First-principles data

transition-state theory on r2SCAN+rVV10 gives the reaction O-Zr(NEtMe)2(OH)* + H2O → O-Zr(NEtMe)(OH)2* + HNEtMe (co-reactant's ligand exchange; following O-H* + Zr(NEtMe)4 → O-Zr(NEtMe)3* + HNEtMe and then O-Zr(NEtMe)3* + H2O → O-Zr(NEtMe)2(OH)* + HNEtMe; the grafted Zr is bonded to one O and one OH of the surface) on low-cristobalite SiO₂(101) carrying 4.9 single (Q³) SiOH groups per 100 Å² (in-plane supercell area of 1.63 nm²) (remark: this method missed its lab check on barriers) a log10 surface reaction rate constant (s⁻¹, from the adsorbed state, 100 °C) of 9.1, a log10 surface reaction rate constant (s⁻¹, from the adsorbed state, 200 °C) of 9.7, a log10 surface reaction rate constant (s⁻¹, from the adsorbed state, 300 °C) of 10.0 and a log10 surface reaction rate constant (s⁻¹, from the adsorbed state, 400 °C) of 10.3.